Computed values

an IrRhTa(10-10) slab (P6$_3$/mmc, hexagonal) (15.2-Å-thick slab) was studied in DFT-HSE06, where its electron work function equals 3.95 eV.
Within HSE12s, the (110) surface of La4Ir2Rh (C2/m) (12.2 Å film) is found to have an electron work function of 2.61 eV.
Within DFT-HSE06, a (010) slab of NiPt$_5$ (thickness of about 12 Å, with substitution of the outermost Pt by Ir) is found to have an electron work function of 5.90 eV.
Within DFT-HSE06, a PtSi$_2$Zr$_2$(100) slab (Immm, orthorhombic) (7.6-Å-thick slab) is found to have an electron work function of 4.06 eV.